Simulation summary

We ran LC-ωPBE-D3(BJ)/SMD//B3LYP-D4 on the aqueous oxidation of the Si-H bond of SiH(GeH3)F-H (a cluster model of SiGe) by peracetic acid (3 further explicit waters, etchant at 1 mol/L, multistep oxidation) (remark: this method missed its lab check) and found that its Gibbs energy of the reactant complex relative to the separated reactants (25 °C) is 22.2 kJ/mol, its Gibbs energy of the first transition state relative to the separated reactants (Si-O forms and H transfer, 25 °C) is 35.4 kJ/mol, its Gibbs energy of the intermediate relative to the separated reactants (adduct, 25 °C) is 37.3 kJ/mol, its Gibbs energy of the second transition state relative to the separated reactants (H-O forms, Si-H breaks, O-O breaks and H transfer, 25 °C) is 104.6 kJ/mol and its Gibbs energy of the product complex relative to the separated reactants (25 °C) is -428.7 kJ/mol.
We ran PBE0-D3(BJ)/SMD//B3LYP-D4 on the aqueous cleavage of the Si-Si bond of SiH2(OH)-SiH2CH3 (a cluster model of carbon-doped silicon) by HF (3 added explicit waters, c(etchant) = 1 mol/L, along the associative path) (remark: this method missed its lab check) and found that its Gibbs energy of the reactant complex relative to the separated reactants (25 °C) is 15.8 kJ/mol, its Gibbs energy of the intermediate relative to the separated reactants (adduct, 25 °C) is 62.2 kJ/mol, its Gibbs energy of the second transition state relative to the separated reactants (Si-Si breaks and H transfer, 25 °C) is 102.9 kJ/mol and its Gibbs energy of the product complex relative to the separated reactants (25 °C) is -83.2 kJ/mol.
When the aqueous cleavage of the Si-N bond of Si(NH2)-NH at a corner of the cage Si4(NH)6, whose other corners bear H (a cluster model of silicon nitride) by HF with H3O⁺ (3 further explicit waters, etchant at 1 mol/L, its parts already together, direct path with no adduct) is calculated with ωB97M-V/SMD//B3LYP-D4 (remark: this method missed its lab check), the Gibbs energy of the reactant complex relative to the separated reactants (25 °C) is -29.5 kJ/mol, the Gibbs energy of the transition state relative to the separated reactants (Si-F forms, Si-N breaks and 2 H transfers, 25 °C) is -16.0 kJ/mol and the Gibbs energy of the product complex relative to the separated reactants (25 °C) is -184.6 kJ/mol.
We ran LC-ωPBE-D3(BJ)/SMD//B3LYP-D4 on the aqueous cleavage of the Si-O bond of Si(CH3)3-OSi(OH)3 (a cluster model of a silylated oxide or low-k film) by HF with H3PO4 (adduct-free direct pathway, 1 M etchant as a preformed complex, 3 added explicit waters) (remark: this method missed its lab check) and found that its Gibbs energy of the reactant complex relative to the separated reactants (25 °C) is 14.2 kJ/mol, its Gibbs energy of the transition state relative to the separated reactants (Si-F forms, Si-O breaks and 2 H transfers, 25 °C) is 92.7 kJ/mol and its Gibbs energy of the product complex relative to the separated reactants (25 °C) is 13.1 kJ/mol.
When the aqueous cleavage of the Si-O bond of Si(OH)-O at a corner of the cage Si4O6, whose other corners bear H (a cluster model of SiO2) by HF (3 added explicit waters, c(etchant) = 1 mol/L, along the associative path) is calculated with ωB97M-V/C-PCM//B3LYP-D4 (remark: this method missed its lab check), the Gibbs energy of the reactant complex relative to the separated reactants (25 °C) is 32.6 kJ/mol, the Gibbs energy of the first transition state relative to the separated reactants (Si-F forms, 25 °C) is 49.6 kJ/mol, the Gibbs energy of the intermediate relative to the separated reactants (adduct, 25 °C) is 38.3 kJ/mol and the Gibbs energy of the product complex relative to the separated reactants (25 °C) is -60.8 kJ/mol.
We ran ωB97M-V/SMD//B3LYP-D4 on the aqueous Si(SiH3)3–Cl + F⁻ reaction (Si–Cl scission, cluster model of Si after halogen etching) (2 added explicit waters, c(etchant) = 1 mol/L, along the associative path) (remark: this method missed its lab check) and found that its Gibbs energy of the reactant complex relative to the separated reactants (25 °C) is 25.1 kJ/mol, its Gibbs energy of the intermediate relative to the separated reactants (adduct, 25 °C) is -40.0 kJ/mol and its Gibbs energy of the product complex relative to the separated reactants (25 °C) is -51.9 kJ/mol.
We ran ωB97M-V/SMD//B3LYP-D4 on HF-induced splitting of Si(NH2)3-N(CH3)2 (SiCN model cluster) at its Si–N bond under aqueous conditions (3 added explicit waters, c(etchant) = 1 mol/L, along the associative path) (remark: this method missed its lab check) and found that its Gibbs energy of the reactant complex relative to the separated reactants (25 °C) is -31.4 kJ/mol, its Gibbs energy of the first transition state relative to the separated reactants (Si-F forms, 25 °C) is -8.0 kJ/mol, its Gibbs energy of the intermediate relative to the separated reactants (adduct, 25 °C) is -54.2 kJ/mol, its Gibbs energy of the second transition state relative to the separated reactants (Si-N breaks, 25 °C) is -45.5 kJ/mol and its Gibbs energy of the product complex relative to the separated reactants (25 °C) is -99.1 kJ/mol.
We ran PBE0-D3(BJ)/SMD//B3LYP-D4 on the aqueous cleavage of the Nb-N bond of NbO(OH)2-NHNbO(OH)2 (a cluster model of the oxidised surface of a nitride of Nb) by H2O2 (keeping its O-O bond) (3 further explicit waters, etchant at 1 mol/L, a path on which the metal first binds the new group) (remark: this method missed its lab check; includes the metal's uptake of water; the metal may hold too few waters; forms with a further bridge, which can be much lower, were left out) and found that its Gibbs energy of the reactant complex relative to the separated reactants (25 °C) is -45.5 kJ/mol, its Gibbs energy of the first transition state relative to the separated reactants (Nb-O forms, 25 °C) is -38.8 kJ/mol, its Gibbs energy of the first intermediate relative to the separated reactants (with the bond whole and a new group other than water on the metal, 25 °C) is -46.0 kJ/mol, its Gibbs energy of the second intermediate relative to the separated reactants (with the bond whole and a new group other than water on the metal, 25 °C) is -37.2 kJ/mol and its Gibbs energy of the product complex relative to the separated reactants (25 °C) is -131.0 kJ/mol.
When the aqueous cleavage of the Ge-Ge bond of GeH2(OH)-GeH3 (a cluster model of germanium) by water (3 further explicit waters, in pure water, direct path with no adduct) is calculated with PBE0-D3(BJ)/SMD//B3LYP-D4 (remark: this method missed its lab check), the Gibbs energy of the reactant complex relative to the separated reactants (25 °C) is 12.6 kJ/mol, the Gibbs energy of the first transition state relative to the separated reactants (Ge-O forms, Ge-Ge breaks and H transfer, 25 °C) is 143.1 kJ/mol, the Gibbs energy of the intermediate relative to the separated reactants (with the bond broken and a new group on the center, 25 °C) is 127.5 kJ/mol and the Gibbs energy of the product complex relative to the separated reactants (25 °C) is 19.0 kJ/mol.
We ran LC-ωPBE-D3(BJ)/SMD//B3LYP-D4 on the aqueous cleavage of the Ge-H bond of GeH(SiH3)F-H (a cluster model of SiGe) by OH⁻ (3 further explicit waters, etchant at 1 mol/L, associative path) (remark: this method missed its lab check) and found that its Gibbs energy of the reactant complex relative to the separated reactants (25 °C) is 34.9 kJ/mol, its Gibbs energy of the first intermediate relative to the separated reactants (adduct, 25 °C) is -4.8 kJ/mol, its Gibbs energy of the second intermediate relative to the separated reactants (with the bond broken and a new group on the center, 25 °C) is 96.8 kJ/mol and its Gibbs energy of the product complex relative to the separated reactants (25 °C) is -15.9 kJ/mol.
When the aqueous cleavage of the Si-As bond of SiH2(OH)-AsH2 (a cluster model of arsenic-doped silicon) by F⁻ (3 further explicit waters, etchant at 1 mol/L, associative path) is calculated with LC-ωPBE-D3(BJ)/SMD//B3LYP-D4 (remark: this method missed its lab check), the Gibbs energy of the reactant complex relative to the separated reactants (25 °C) is 24.5 kJ/mol, the Gibbs energy of the first transition state relative to the separated reactants (Si-F forms, 25 °C) is 51.8 kJ/mol, the Gibbs energy of the first intermediate relative to the separated reactants (adduct, 25 °C) is 34.3 kJ/mol, the Gibbs energy of the second transition state relative to the separated reactants (Si-As breaks, 25 °C) is 45.5 kJ/mol, the Gibbs energy of the second intermediate relative to the separated reactants (with the bond broken and a new group on the center, 25 °C) is 36.2 kJ/mol and the Gibbs energy of the third transition state relative to the separated reactants (H transfer, 25 °C) is 38.0 kJ/mol.
When Si–O bond cleavage in Si(OH)3-OSiH3 (a cluster model of SiO2) by H2PO4⁻ in aqueous solution (3 added explicit waters, c(etchant) = 1 mol/L, along the associative path) is calculated with r²SCAN-D4/SMD//B3LYP-D4 (remark: this method missed its lab check), the Gibbs energy of the reactant complex relative to the separated reactants (25 °C) is -2.5 kJ/mol, the Gibbs energy of the first transition state relative to the separated reactants (Si-O forms, 25 °C) is 29.7 kJ/mol, the Gibbs energy of the first intermediate relative to the separated reactants (adduct, 25 °C) is 28.8 kJ/mol, the Gibbs energy of the second transition state relative to the separated reactants (H transfer, 25 °C) is 51.9 kJ/mol, the Gibbs energy of the second intermediate relative to the separated reactants (adduct, 25 °C) is 56.2 kJ/mol and the Gibbs energy of the product complex relative to the separated reactants (25 °C) is 7.1 kJ/mol.
We ran r²SCAN-D4/SMD//B3LYP-D4 on Si–N bond cleavage in Si(OH)3-NHSi(CH3)3 (a cluster model of SiCN) by HF2⁻ in aqueous solution (3 added explicit waters, c(etchant) = 1 mol/L, along the associative path) (remark: this method missed its lab check) and found that its Gibbs energy of the reactant complex relative to the separated reactants (25 °C) is 4.6 kJ/mol, its Gibbs energy of the first transition state relative to the separated reactants (Si-F forms, 25 °C) is 38.1 kJ/mol, its Gibbs energy of the intermediate relative to the separated reactants (adduct, 25 °C) is -9.8 kJ/mol, its Gibbs energy of the second transition state relative to the separated reactants (Si-N breaks, 25 °C) is -2.2 kJ/mol and its Gibbs energy of the product complex relative to the separated reactants (25 °C) is -39.6 kJ/mol.
We ran LC-ωPBE-D3(BJ)/SMD//B3LYP-D4 on the aqueous cleavage of the Si-H bond of Si(OSiH3)(SiH3)2-H (a cluster model of silicon's native oxide) by HF (3 further explicit waters, etchant at 1 mol/L, associative path) (remark: this method missed its lab check) and found that its Gibbs energy of the reactant complex relative to the separated reactants (25 °C) is 31.8 kJ/mol, its Gibbs energy of the first transition state relative to the separated reactants (Si-F forms and 2 H transfers, 25 °C) is 51.3 kJ/mol, its Gibbs energy of the intermediate relative to the separated reactants (adduct, 25 °C) is 43.1 kJ/mol, its Gibbs energy of the second transition state relative to the separated reactants (Si-H breaks and H transfer, 25 °C) is 74.8 kJ/mol and its Gibbs energy of the product complex relative to the separated reactants (25 °C) is -47.9 kJ/mol.
When the aqueous cleavage of the Si-O bond of Si(OH)2-O in the ring Si(OH)2O(Si(OH)2O)3 (a cluster model of SiO2) by HF with H3O⁺ (3 extra explicit H2O, [preassociated etchant] = 1 M, associative mechanism) is calculated with ωB97M-V/C-PCM//B3LYP-D4 (remark: this method missed its lab check), the Gibbs energy of the reactant complex relative to the separated reactants (25 °C) is 11.7 kJ/mol, the Gibbs energy of the first transition state relative to the separated reactants (Si-F forms and H transfer, 25 °C) is 46.4 kJ/mol, the Gibbs energy of the first intermediate relative to the separated reactants (adduct, 25 °C) is 22.0 kJ/mol, the Gibbs energy of the second intermediate relative to the separated reactants (adduct, 25 °C) is 33.3 kJ/mol, the Gibbs energy of the third transition state relative to the separated reactants (H transfer, 25 °C) is 52.5 kJ/mol and the Gibbs energy of the third intermediate relative to the separated reactants (adduct, 25 °C) is 35.7 kJ/mol.
When the aqueous cleavage of the Si-O bond of Si(OPO(OH)2)(OSiH3)2-OSiH3 (a cluster model of SiO2) by HF with H3O⁺ (3 extra explicit H2O, [preassociated etchant] = 1 M, associative mechanism) is calculated with ωB97M-V/SMD//B3LYP-D4 (remark: this method missed its lab check), the Gibbs energy of the reactant complex relative to the separated reactants (25 °C) is 8.4 kJ/mol, the Gibbs energy of the first transition state relative to the separated reactants (Si-F forms and H transfer, 25 °C) is 45.6 kJ/mol, the Gibbs energy of the first intermediate relative to the separated reactants (adduct, 25 °C) is 18.7 kJ/mol, the Gibbs energy of the second transition state relative to the separated reactants (H transfer, 25 °C) is 31.2 kJ/mol, the Gibbs energy of the second intermediate relative to the separated reactants (adduct, 25 °C) is 18.3 kJ/mol and the Gibbs energy of the third transition state relative to the separated reactants (Si-O breaks, 25 °C) is 22.7 kJ/mol.
When the aqueous cleavage of the Hf-O bond of HfF3-OSi(OH)3 (a cluster model of a silicate of Hf) by H3PO4 (3 further explicit waters, etchant at 1 mol/L, a path on which the metal first binds the new group) is calculated with ωB97M-V/SMD//B3LYP-D4 (remark: this method missed its lab check; includes the metal's uptake of water; the metal may hold too few waters; forms with a further bridge, which can be much lower, were left out), the Gibbs energy of the reactant complex relative to the separated reactants (25 °C) is -83.4 kJ/mol, the Gibbs energy of the first intermediate relative to the separated reactants (with the bond whole and a new group other than water on the metal, 25 °C) is -46.9 kJ/mol, the Gibbs energy of the second intermediate relative to the separated reactants (with the bond whole and a new group other than water on the metal, 25 °C) is -101.7 kJ/mol, the Gibbs energy of the third transition state relative to the separated reactants (H transfer, 25 °C) is -85.3 kJ/mol, the Gibbs energy of the third intermediate relative to the separated reactants (with the bond whole and a new group other than water on the metal, 25 °C) is -90.2 kJ/mol and the Gibbs energy of the product complex relative to the separated reactants (25 °C) is -99.4 kJ/mol.
We ran ωB97M-V/SMD//B3LYP-D4 on the aqueous cleavage of the Si-C bond of Si(OH)3-C≡CH (a cluster model of a low-k film, as made or after a plasma) by acid hydrolysis with H3O⁺ (3 added explicit waters, c(etchant) = 1 mol/L, along the associative path) (remark: this method missed its lab check; probably too high, as the hydronium must stay beside the bond) and found that its Gibbs energy of the reactant complex relative to the separated reactants (25 °C) is 31.5 kJ/mol, its Gibbs energy of the first transition state relative to the separated reactants (Si-O forms, 25 °C) is 78.3 kJ/mol, its Gibbs energy of the intermediate relative to the separated reactants (adduct, 25 °C) is 73.6 kJ/mol, its Gibbs energy of the second transition state relative to the separated reactants (Si-C breaks and 3 H transfers, 25 °C) is 149.5 kJ/mol and its Gibbs energy of the product complex relative to the separated reactants (25 °C) is -27.4 kJ/mol.
We ran LC-ωPBE-D3(BJ)/SMD//B3LYP-D4 on the aqueous cleavage of the Si-O bond of SiF2-O in the ring SiF2O(SiH2O) (a cluster model of strained SiO2) by OH⁻ (3 further explicit waters, etchant at 1 mol/L, associative path) (remark: this method missed its lab check) and found that its Gibbs energy of the reactant complex relative to the separated reactants (25 °C) is 38.5 kJ/mol, its Gibbs energy of the intermediate relative to the separated reactants (adduct, 25 °C) is -116.7 kJ/mol, its Gibbs energy of the second transition state relative to the separated reactants (Si-O breaks, 25 °C) is -108.2 kJ/mol and its Gibbs energy of the product complex relative to the separated reactants (25 °C) is -174.0 kJ/mol.
When Si–O bond cleavage in Si(OH)F2-OSiH3 (a cluster model of SiO2) by F⁻ in aqueous solution (1 further explicit water, etchant at 1 mol/L, associative path) is calculated with PBE0-D3(BJ)/SMD//B3LYP-D4 (remark: this method missed its lab check; with so few waters the separated reactants lie too high, so the etchant seems too reactive), the Gibbs energy of the reactant complex relative to the separated reactants (25 °C) is -27.2 kJ/mol, the Gibbs energy of the first transition state relative to the separated reactants (Si-F forms, 25 °C) is -4.5 kJ/mol, the Gibbs energy of the intermediate relative to the separated reactants (adduct, 25 °C) is -48.7 kJ/mol, the Gibbs energy of the second transition state relative to the separated reactants (Si-O breaks and H transfer, 25 °C) is 24.9 kJ/mol and the Gibbs energy of the product complex relative to the separated reactants (25 °C) is -41.1 kJ/mol.
When the aqueous cleavage of the Si-Br bond of Si(SiH3)3-Br (a cluster model of silicon after a halogen's etch) by F⁻ (3 further explicit waters, etchant at 1 mol/L, associative path) is calculated with ωB97M-V/C-PCM//B3LYP-D4 (remark: this method missed its lab check), the Gibbs energy of the reactant complex relative to the separated reactants (25 °C) is 44.3 kJ/mol, the Gibbs energy of the intermediate relative to the separated reactants (adduct, 25 °C) is -48.9 kJ/mol and the Gibbs energy of the product complex relative to the separated reactants (25 °C) is -54.1 kJ/mol.
We ran PBE0-D3(BJ)/SMD//B3LYP-D4 on Ge-Si bond breaking by H2O in the water-solvated GeF3-SiH3 cluster model of SiGe (associative mechanism, in pure water, 3 extra water molecules treated explicitly) (remark: this method missed its lab check) and found that its Gibbs energy of the reactant complex relative to the separated reactants (25 °C) is 19.2 kJ/mol, its Gibbs energy of the intermediate relative to the separated reactants (adduct, 25 °C) is 11.0 kJ/mol, its Gibbs energy of the second transition state relative to the separated reactants (Ge-Si breaks and 2 H transfers, 25 °C) is 180.7 kJ/mol and its Gibbs energy of the product complex relative to the separated reactants (25 °C) is 8.2 kJ/mol.
When the aqueous cleavage of the Si-O bond of SiH3-OSiH3 (a cluster model of hydrogen silsesquioxane) by HF (3 further explicit waters, etchant at 1 mol/L, associative path) is calculated with ωB97M-V/SMD//B3LYP-D4 (remark: this method missed its lab check), the Gibbs energy of the reactant complex relative to the separated reactants (25 °C) is 32.3 kJ/mol, the Gibbs energy of the first intermediate relative to the separated reactants (adduct, 25 °C) is 52.5 kJ/mol, the Gibbs energy of the second intermediate relative to the separated reactants (adduct, 25 °C) is 22.5 kJ/mol and the Gibbs energy of the product complex relative to the separated reactants (25 °C) is 18.4 kJ/mol.
When the aqueous cleavage of the Si-O bond of Si(OH)F2-OSiH3 (a cluster model of SiO2) by HF with HCl (3 further explicit waters, etchant at 1 mol/L, its parts already together, associative path) is calculated with DLPNO-CCSD(T)/CBS//B3LYP-D4 plus ωB97M-V/SMD solvation (remark: this method missed its lab check), the Gibbs energy of the reactant complex relative to the separated reactants (25 °C) is 21.0 kJ/mol, the Gibbs energy of the first transition state relative to the separated reactants (Si-F forms and H transfer, 25 °C) is 50.3 kJ/mol, the Gibbs energy of the intermediate relative to the separated reactants (adduct, 25 °C) is 27.2 kJ/mol, the Gibbs energy of the second transition state relative to the separated reactants (Si-O breaks and H transfer, 25 °C) is 36.2 kJ/mol and the Gibbs energy of the product complex relative to the separated reactants (25 °C) is 12.3 kJ/mol.
We ran LC-ωPBE-D3(BJ)/SMD//B3LYP-D4 on the aqueous etch step in which H2O, aided by ethylenediamine (en), breaks the Si-O bond of the SiO2 model cluster SiF3-OSiH3 (3 added explicit waters, c(etchant) = 1 mol/L, along the associative path) (remark: this method missed its lab check) and found that its Gibbs energy of the reactant complex relative to the separated reactants (25 °C) is 30.9 kJ/mol, its Gibbs energy of the first intermediate relative to the separated reactants (adduct, 25 °C) is -55.4 kJ/mol, its Gibbs energy of the second transition state relative to the separated reactants (Si-O forms and H transfer, 25 °C) is -16.2 kJ/mol, its Gibbs energy of the second intermediate relative to the separated reactants (adduct, 25 °C) is -51.5 kJ/mol, its Gibbs energy of the third transition state relative to the separated reactants (Si-O breaks and H transfer, 25 °C) is -14.9 kJ/mol and its Gibbs energy of the product complex relative to the separated reactants (25 °C) is -53.5 kJ/mol.
When the aqueous cleavage of the Si-Si bond of Si(SiH3)2(OH)-SiH3 (a cluster model of silicon) by HF with acetic acid (3 further explicit waters, etchant at 1 mol/L, its parts already together, associative path) is calculated with ωB97M-V/SMD//B3LYP-D4 (remark: this method missed its lab check), the Gibbs energy of the reactant complex relative to the separated reactants (25 °C) is 27.0 kJ/mol, the Gibbs energy of the first transition state relative to the separated reactants (Si-F forms, 25 °C) is 67.4 kJ/mol, the Gibbs energy of the intermediate relative to the separated reactants (adduct, 25 °C) is 57.2 kJ/mol, the Gibbs energy of the second transition state relative to the separated reactants (Si-Si breaks and H transfer, 25 °C) is 86.7 kJ/mol and the Gibbs energy of the product complex relative to the separated reactants (25 °C) is -85.9 kJ/mol.
When the aqueous reaction Si(OH)2NH(SiH2NH) (ring cluster model of silicon nitride) + HF2⁻ with Si–N cleavage at Si(OH)2-NH (3 added explicit waters, c(etchant) = 1 mol/L, along the associative path) is calculated with LC-ωPBE-D3(BJ)/SMD//B3LYP-D4 (remark: this method missed its lab check), the Gibbs energy of the reactant complex relative to the separated reactants (25 °C) is 22.4 kJ/mol, the Gibbs energy of the first transition state relative to the separated reactants (Si-F forms, 25 °C) is 44.1 kJ/mol, the Gibbs energy of the intermediate relative to the separated reactants (adduct, 25 °C) is -62.8 kJ/mol, the Gibbs energy of the second transition state relative to the separated reactants (Si-N breaks, 25 °C) is -46.9 kJ/mol and the Gibbs energy of the product complex relative to the separated reactants (25 °C) is -101.8 kJ/mol.
We ran DLPNO-CCSD(T)/CBS//B3LYP-D4 plus ωB97M-V/SMD solvation on Si–O bond cleavage in Si(OSiH3)(OH)2-OSiH3 (a cluster model of SiO2) by HF2⁻ in aqueous solution (3 added explicit waters, c(etchant) = 1 mol/L, along the associative path) (remark: this method missed its lab check) and found that its Gibbs energy of the reactant complex relative to the separated reactants (25 °C) is 17.5 kJ/mol, its Gibbs energy of the first transition state relative to the separated reactants (Si-F forms and H transfer, 25 °C) is 58.6 kJ/mol, its Gibbs energy of the first intermediate relative to the separated reactants (adduct, 25 °C) is 35.5 kJ/mol, its Gibbs energy of the second intermediate relative to the separated reactants (adduct, 25 °C) is 42.3 kJ/mol, its Gibbs energy of the third transition state relative to the separated reactants (Si-O breaks, 25 °C) is 45.5 kJ/mol and its Gibbs energy of the product complex relative to the separated reactants (25 °C) is 21.5 kJ/mol.
We ran ωB97M-V/C-PCM//B3LYP-D4 on the aqueous cleavage of the Si-H bond of Si(SiH3)F2-H (a cluster model of silicon) by water (3 further explicit waters, in pure water, associative path) (remark: this method missed its lab check) and found that its Gibbs energy of the reactant complex relative to the separated reactants (25 °C) is 19.1 kJ/mol, its Gibbs energy of the first transition state relative to the separated reactants (Si-O forms and 2 H transfers, 25 °C) is 57.7 kJ/mol, its Gibbs energy of the intermediate relative to the separated reactants (adduct, 25 °C) is 37.7 kJ/mol, its Gibbs energy of the second transition state relative to the separated reactants (Si-H breaks and H transfer, 25 °C) is 70.1 kJ/mol and its Gibbs energy of the product complex relative to the separated reactants (25 °C) is -84.4 kJ/mol.
When HCl-induced scission of the Ge–O linkage of GeH3-OH in the aqueous phase (3 extra explicit H2O, [preassociated etchant] = 1 M, associative mechanism) is calculated with ωB97M-V/C-PCM//B3LYP-D4 (remark: this method missed its lab check), the Gibbs energy of the reactant complex relative to the separated reactants (25 °C) is 6.1 kJ/mol, the Gibbs energy of the first transition state relative to the separated reactants (Ge-Cl forms and 2 H transfers, 25 °C) is 22.7 kJ/mol, the Gibbs energy of the intermediate relative to the separated reactants (adduct, 25 °C) is -10.3 kJ/mol and the Gibbs energy of the product complex relative to the separated reactants (25 °C) is -13.6 kJ/mol.
We ran PBE0-D3(BJ)/SMD//B3LYP-D4 on the aqueous cleavage of the Zn-O bond of Zn(OH)(H2O)2-OIn(OH)2(H2O) (a cluster model of an oxide of In, Ga, Zn or Sn, such as IGZO or ITO) by oxalic acid (3 additional explicit H₂O, etchant at 1 mol L⁻¹, path starting with binding of the new group at the metal center) (remark: this method missed its lab check; includes the metal's uptake of water; the metal may hold too few waters; forms with a further bridge, which can be much lower, were left out) and found that its Gibbs energy of the reactant complex relative to the separated reactants (25 °C) is -59.2 kJ/mol, its Gibbs energy of the first transition state relative to the separated reactants (Zn-O forms, 25 °C) is -52.7 kJ/mol, its Gibbs energy of the first intermediate relative to the separated reactants (with the bond whole and a new group other than water on the metal, 25 °C) is -68.8 kJ/mol, its Gibbs energy of the second intermediate relative to the separated reactants (with the bond whole and a new group other than water on the metal, 25 °C) is -97.2 kJ/mol and its Gibbs energy of the product complex relative to the separated reactants (25 °C) is -73.7 kJ/mol.
When the Ge–Ge bond-breaking reaction between water and Ge(GeH3)(OH)2-GeH3 (a cluster representing germanium) under aqueous conditions with H3PO4 as the assisting species (3 more waters included explicitly, 1 mol dm⁻³ etchant, proceeds directly with no adduct) is calculated with PBE0-D3(BJ)/SMD//B3LYP-D4 (remark: this method missed its lab check), the Gibbs energy of the reactant complex relative to the separated reactants (25 °C) is 4.8 kJ/mol, the Gibbs energy of the intermediate relative to the separated reactants (with the bond broken and a new group on the center, 25 °C) is 129.0 kJ/mol, the Gibbs energy of the second transition state relative to the separated reactants (2 H transfers, 25 °C) is 131.7 kJ/mol and the Gibbs energy of the product complex relative to the separated reactants (25 °C) is 11.3 kJ/mol.